Simulation summary

Crystal, Symmetry, Case, Theory, Remark, Electron work function [eV]
Nb2IrSi2, P4/mbm, "(100) surface, 12.2 Å film", optB88-vdW, -, 4.54
monoclinic Mg3Rh2Zn4, #12, "(1 0 0) slab, 8.3 Å thick film", r²SCAN, -, 3.78
orthorhombic SrMg2Ag, #63, "(0 0 1) slab, 16.9 Å thick film", r²SCAN, -, 3.32
tetragonal SrMgZnGe2, #119, "(1 0 0) slab, 8.8 Å thick film", r²SCAN+SOC, -, 3.29
monoclinic BaPdIn, #12, "(0 1 0) slab, 7.1 Å thick film", HSE, -, 2.86
Au3Sn2Bi, P21/m, "(010) surface, 6.3 Å film", GGA-PBEsol, -, 4.51
Ru2Ir3Co2, C2/m, "(100) surface, 4.3 Å film", HSE, "doubtful: the run may have ended in a false, metastable or unconverged electronic or spin state", 4.47
tetragonal Ni6SnTe2, #107, "(1 0 0) slab, 7.5 Å thick film", mBEEF, -, 4.66
Nb4B2SnGe, P-6m2, "(11-20) surface, 6.5 Å film", r²SCAN, -, 4.04
orthorhombic Ti6TaIn5, #65, "(0 1 0) slab, 13.1 Å thick film", HSE, -, 4.37
tetragonal RhNi3, #139, "(1 0 0) slab, 3.5 Å thick film", HSEsol, -, 4.65
rhombohedral Mg2InN, #166, "(11-20) slab, 8.0 Å thick film", TM, -, 3.89
PtAu4Ag, Cmc21, "(010) surface, 14.8 Å film", r²SCAN, -, 5.04
tetragonal Y3Au2Zn, #123, "(1 1 0) slab, 10.1 Å thick film", MGGAC, -, 3.55
hexagonal TaNiSi, #189, "(10-10) slab, 15.9 Å thick film", GGA-PBEsol, -, 4.02
PdCuAsO, P4/nmm, "(100) surface, 5.8 Å film", r²SCAN, -, 5.09
monoclinic Fe8Al2Si, #12, "(1 0 0) slab, 5.0 Å thick film", GGA-PBEsol, -, 4.13
orthorhombic La3Co, #62, "(1 0 0) slab, 6.9 Å thick film", HSE, -, 2.70
orthorhombic Sc6NiGa5, #65, "(0 1 0) slab, 6.9 Å thick film", GGA-PBEsol, doubtful: the result may have an error that comes from the set-up or the analysis, 4.21
tetragonal Ta2VSi2, #127, "(1 0 0) slab, 9.7 Å thick film", N12, -, 4.18
Ta4Mo3, R3m, "(11-20) surface, 4.5 Å film", HSE, -, 4.60
tetragonal NbNi4P2, #136, "(0 0 1) slab, 7.0 Å thick film", HSE, -, 4.75
tetragonal Ag2Sn, #139, "(1 0 0) slab, 7.3 Å thick film", r²SCAN, -, 4.27
orthorhombic SrAgAl2Si, #44, "(0 1 0) slab, 8.8 Å thick film", HSE12s, -, 3.66